* Si(111) with an on-top H monolayer (one per top Si) in which Br replaces H at an areal density of 7.8 nm⁻², recoil ejection of Br from the surface, kick along the outward normal to the Br atom, which has 1 Br-Si bond to the surface and is outermost, 1.15 nm² cell at 0 K, one trajectory after a recoil of 4.803 eV: r²SCAN molecular dynamics maximum restoring force F_max on Br 2.36 eV/Å, height of the Br atom above its initial position when the force peaks 0.62 Å, polar emission angle as the Br comes clear of the surface 0 degrees, in-plane Ek of the Br recoil as it escapes the surface 0.00 eV, substrate kinetic energy as the bromine atom escapes from the surface 0.48 eV, maximum substrate atom displacement at the moment of Br escape 0.58 Å